the aqueous cleavage of the B-O bond of BF2-OSi(OH)3 (a cluster model of borosilicate glass) by OH⁻ with N(CH3)4⁺, 3 further explicit waters, etchant at 1 mol/L, its parts already together, associative path; ωB97M-V/C-PCM//B3LYP-D4 (remark: this method missed its lab check); Gibbs energy barrier at 25 °C (largest rise from the reactants or any minimum reached first) 124.1 kJ/mol; log10 of the Eyring rate per bond in s⁻¹ (25 °C, 1 mol/L of preassociated etchant) -8.9
amorphous indium gallium zinc oxide with an atomic ratio of In:Ga:Zn = 2:3:1, O atom (neighbours Zn at 1.92 Å (which has 4 O), Ga at 1.92 Å (4 O), Ga at 1.97 Å (5 O), In at 2.28 Å (6 O)), pristine structure from quench run 6, 1 eV line broadening, absolute energy scale set by the measured peak of ZnO; LAK with a full core hole on r²SCAN geometries (remark: such values missed their lab check; a learned potential made the glass); onset of the O K-edge absorption (where the cross-section reaches 0.25 Mb) 532.95 eV; centroid of the O K-edge absorption (over 528 to 548 eV) 538.75 eV; peak energy of the O K-edge absorption (1st of 2 peaks) 534.8 eV; peak energy of the O K-edge absorption (2nd of 2 peaks) 539.6 eV
amorphous InGaZnO4 of low density (4.75 g/cm³), O atom (neighbours Zn at 1.89 Å (which has 4 O), In at 2.07 Å (5 O), In at 2.23 Å (5 O)), defect-free, quenched sample 6, 1 eV broadening, energy scale calibrated to ZnO's measured peak; r²SCAN with a full core hole (remark: not checked against measurements; a learned potential made the glass); peak cross-section of the O K-edge absorption (1st of 4 peaks) 0.85 Mb; peak cross-section of the O K-edge absorption (2nd of 4 peaks) 0.83 Mb; peak cross-section of the O K-edge absorption (3rd of 4 peaks) 0.66 Mb; peak cross-section of the O K-edge absorption (4th of 4 peaks) 0.35 Mb
reaction SiH4* → SiH3* + H* on Si-terminated PtSi(011) (axes b < a < c) precovered with 3.8 CH2CHCH2 per nm², supercell area of 1.58 nm²; harmonic transition-state theory on rev-vdW-DF2 (remark: this method missed its lab check on clean surfaces' barriers; the barrier may be too low, as DFT didn't follow the whole path); log10 of the forward rate constant in s⁻¹ (200 °C) 4.3; log10 of the forward rate constant in s⁻¹ (300 °C) 5.3; log10 of the forward rate constant in s⁻¹ (400 °C) 6.1; log10 of the backward rate constant in s⁻¹ (300 °C, per site at unit coverages) 2.8; log10 of the reaction probability per collision from the gas (300 °C, if the layer doesn't block it) -6.4
C (space group Fd3̄m), Mg-vacancy complex, charge -2, spin 1, about D3d symmetry, nucleus: C with 4 C at 1.50 to 1.55 Å, 1.5 Å from the atom with the most spin, mean of 6 alike; r²SCAN on HSE06 geometries; net spin on the atom (in its Voronoi cell) -0.004 electrons
exchange reaction WO₂Cl₂(g) + Ga(CH₃)₃(g) → WO₂(CH₃)Cl(g) + Ga(CH₃)₂Cl(g); PW6B95-D3(BJ)//ωB97X-D3(BJ) (remark: not checked against measurements); reaction enthalpy at 298 K -32.8 kJ/mol
bare m-HfO₂(001) surface, O atom (bonded to O, and to 2 Hf of the surface) of intact adsorbed O3, θ = 0.95 nm⁻²; PBEsol ΔSCF on r²SCAN+rVV10 geometries (remark: its lab check passed, but had no case like this; the surface is metastable, as it has a lower form; at best metastable, as a reacted form is lower; a bond of the surface opens; less sure, as electrons probably drifted into a level that the hole pulls down); core-level O 1s binding energy (from the vacuum level of the adsorbate-free surface, calibrated to one measured line) 537.48 eV; core-level O 1s binding-energy shift (relative to the substrate's own line) 1.30 eV
Pt(111) (clean surface), ordered monolayer of the carboxylic acid C3H6O2 (R-COOH → RCOO* + ½ H2, R = ethyl); optB88-vdW on rev-vdW-DF2 geometries (remark: not checked against measurements; a small difference, which magnifies errors); reaction energy per added molecule (on going from 3.75 to 4.28 per nm², negative if favourable) -0.9 eV; reaction energy per added molecule (on going from 4.28 to 5.00 per nm², negative if favourable) -0.7 eV
interstitial O near the interface of SiO₂ on the polar faces of 4H-SiC, interface 1 of SiO₂ on Si-face 4H-SiC (0001), 0.3 Å into the 4H-SiC, coordinated by 1 C and 1 Si in charge state 0 and by 4 Si in charge state -2; HISS (remark: one site in one model; shallow levels aren't counted); stable charge across the gap of 4H-SiC 0.00 e
splitting of surface-bound Si₃H₈ into surface-bound SiH₃SiHSiH₃ and one hydrogen adatom on the molybdenum/silicon-terminated (110) face of tetragonal MoSi₂; rev-vdW-DF2 (remark: not checked against measurements; an adsorbate has partly split); reaction energy (each species adsorbed separately) -0.13 eV
GaN (0001) slab carrying 0.75 Cl per top Ga, ligand transfer Cl* + Hacac → acac* + HCl, which hands acac to a top Ga atom (originally bonded to 3 N and 2 Cl), 1.05 nm² supercell; rev-vdW-DF2//r²SCAN+rVV10 (remark: not checked against measurements; other bonds change too; the polar slab has an unscreened field); reaction energy (from the separated reactants to the separated products) 0.15 eV; reaction energy (from the separated reactants to the adsorbed products, before desorption) 0.56 eV
amorphous In-Ga-Zn oxide (In:Ga:Zn = 1:3:2), O atom (bonded to 2 Ga and 2 Zn; 3.08 Å from the defect) at interstitial H (charge +1; as a hydroxyl; nearest metals Ga at 2.3 Å, Zn at 2.4 Å, Zn at 2.5 Å, Zn at 2.7 Å and Ga at 2.9 Å); LAK on r²SCAN geometries (remark: such values missed their lab check; a learned potential made the glass; includes a lasting rearrangement of the glass); quadrupole coupling C_Q of ¹⁷O -2.85 MHz
amorphous In2O3, O atom (bonded to 4 In; 3.70 Å from the defect) at an O vacancy holding one H (charge +1; as H on metal; the missing O was bonded to 3 In; nearest metals In at 2.1 Å, In at 2.2 Å, In at 2.3 Å, In at 3.1 Å and In at 3.2 Å); r2SCAN (remark: such values missed their lab check; a learned potential made the glass); quadrupole coupling C_Q of ¹⁷O -1.86 MHz; field-gradient asymmetry η 0.54
nitrogen substituting for oxygen in amorphous indium gallium zinc oxide (In:Ga:Zn = 5:1:3), O site, d(Zn–O) = 1.91, 1.99 Å and d(In–O) = 2.25 Å in the defect-free cell; DD-PBE0 (remark: a learned potential made the glass; not checked against measurements, and a related check on crystals missed; a single hole may be bound too weakly; one site in one model); effective correlation energy U -0.70 eV
Mn on Mo's site beside an adatom of H in free-standing monolayer 2H-MoTe2; HSE06 (remark: the same atoms are lower as another defect; a hybrid suits the metal reservoir poorly; not checked against measurements); formation energy when neutral (from α-Mn, H2 gas and bcc Mo) 1.72 eV
α-cristobalite SiO2(101) with 4.9 single silanols per nm², band of the symmetric Si-C stretch of CH3 bonded to Si (mixed with the symmetric Si-O stretch of O bonded to two Si; one mode per cell) at the reacting site before the step O-SiMe3* + AlMe2(OiPr) → O-AlMe(OiPr)* + SiMe4 (earlier: SiMe3(NMe2) binds at O-H and loses NMe2 as HNMe2), 1.6 nm² cell; rev-vdW-DF2; mean length of the stretching bonds 1.871 Å